Computed values

[PBEsol on r2SCAN+rVV10 geometries] Ce(Zr) substitutional point defect at the 180° domain wall with (010) wall plane in FE orthorhombic Pca2_1 ZrO2, locally Pbca boundary, tetragonal motif reversed, polar layers not offset, defect with charge 0 at (0, 0, 0) in the paraelectric parent cell, 54 Å² of boundary per defect, boundary motion via O ions crossing the metal-atom plane (remark: not checked against measurements): Ea for the wall step through the defect, easier direction = 0.714 eV, energy barrier for the domain wall to step through the defect in the harder direction = 0.755 eV, overall energy barrier for the domain wall to pass the defect, easier direction = 0.741 eV, ΔE_barrier for the DW to pass the defect, overall, harder direction = 0.755 eV, domain-wall propagation barrier in the absence of the defect, at equal wall area = 0.650 eV
[LDA on r2SCAN+rVV10 geometries] V_O point defect at the 180° DW on (010) in o-HfO2 (Pca2_1), with the tetragonal pattern kept and the polar layers in register, at -1% biaxial strain across the polar axis, charge 0, defect at (0.25, 0.75, 0.25) of the non-polar parent's cell, 3-fold O site, one defect per 53 Å² of wall, wall moving with oxygen staying in its cation tetrahedron (remark: not checked against measurements; may be far too low, as this method favours a form midway through the step): Ea for the wall step through the defect, easier direction = 0.061 eV, energy barrier for the domain wall to step through the defect in the harder direction = 0.062 eV, domain-wall propagation barrier in the absence of the defect, at equal wall area = 0.128 eV
[HSE06 on r2SCAN+rVV10 geometries] Yb substituting for Ga at the 180° domain wall on (21-30) in wurtzite GaN, kinked IDB*, kink spacing 2½ cells, migrating by kink motion, charge state 0, one defect per 87 Å² of wall (remark: not checked against measurements): Ea for the wall step through the defect, easier direction = 0.880 eV, energy barrier for the domain wall to step through the defect in the harder direction = 0.893 eV, overall energy barrier for the domain wall to pass the defect, easier direction = 1.247 eV, ΔE_barrier for the DW to pass the defect, overall, harder direction = 1.323 eV, domain-wall propagation barrier in the absence of the defect, at equal wall area = 1.137 eV
[r2SCAN+rVV10] Fe substituting for Zn at the 180° domain wall on (21-30) in wurtzite ZnO, kinked IDB*, kink spacing 2½ cells, migrating by kink motion, charge state +1, one defect per 89 Å² of wall (remark: not checked against measurements; uncorrected for its images' field, which can attract the wall): Ea for the wall step through the defect, easier direction = 0.488 eV, energy barrier for the domain wall to step through the defect in the harder direction = 0.490 eV, overall energy barrier for the domain wall to pass the defect, easier direction = 0.569 eV, ΔE_barrier for the DW to pass the defect, overall, harder direction = 0.569 eV
[LDA on r2SCAN+rVV10 geometries] F(O) substitutional point defect at the 180° domain wall with (010) wall plane in FE orthorhombic Pca2_1 Hf0.5Zr0.5O2, with tetragonal displacements continuing across the wall and no slip of the polar layers, alternating cation planes normal to c, charge state +1, 3-fold coordinated oxygen site at (0.25, 0.75, 0.25) in reduced coordinates of the nonpolar parent, 53 Å² of wall per defect, wall motion keeping oxygen in its tetrahedral cation cage (remark: not checked against measurements; uncorrected for its images' field, which can attract the wall; may be far too low, as this method favours a form midway through the step): Ea for the wall step through the defect, easier direction = 0.128 eV, energy barrier for the domain wall to step through the defect in the harder direction = 0.162 eV
[LDA on r2SCAN+rVV10 geometries] a vacancy of O at the 180° domain wall on (100) in polar orthorhombic (Pca21) ZrO2, with the tetragonal pattern reversed and the polar layers in register, charge 0, defect at (0.25, 0.25, 0.25) of the non-polar parent's cell, 4-fold O site, one defect per 51 Å² of wall, wall moving with oxygen crossing the cation plane (remark: not checked against measurements): Ea for the wall step through the defect, easier direction = 0.074 eV, energy barrier for the domain wall to step through the defect in the harder direction = 0.197 eV, overall energy barrier for the domain wall to pass the defect, easier direction = 0.222 eV, ΔE_barrier for the DW to pass the defect, overall, harder direction = 0.225 eV, domain-wall propagation barrier in the absence of the defect, at equal wall area = 0.103 eV
[LDA on r2SCAN+rVV10 geometries] B substituting for Ga at the 180° domain wall on (11-20) in wurtzite GaN, armchair polarity-inversion boundary, defect charge 0, one per 114 Å² of interface, migration without kinks or bulging (remark: not checked against measurements): Ea for the wall step through the defect, easier direction = 2.266 eV, energy barrier for the domain wall to step through the defect in the harder direction = 2.266 eV, overall energy barrier for the domain wall to pass the defect, easier direction = 2.521 eV, ΔE_barrier for the DW to pass the defect, overall, harder direction = 2.522 eV, domain-wall propagation barrier in the absence of the defect, at equal wall area = 2.277 eV
[PBEsol on r2SCAN+rVV10 geometries] Mg(Hf) substitutional point defect at the 180° domain wall with (010) wall plane in FE orthorhombic Pca2_1 HfO2, same tetragonal distortion in both domains, no polar-layer offset, q = -2, defect at nonpolar parent coordinates (0, 0, 0), 53 Å² of DW per defect, DW motion without O leaving its cation tetrahedron (remark: not checked against measurements; uncorrected for its images' field, which can attract the wall): Ea for the wall step through the defect, easier direction = 0.138 eV, energy barrier for the domain wall to step through the defect in the harder direction = 0.352 eV, overall energy barrier for the domain wall to pass the defect, easier direction = 0.440 eV, ΔE_barrier for the DW to pass the defect, overall, harder direction = 0.458 eV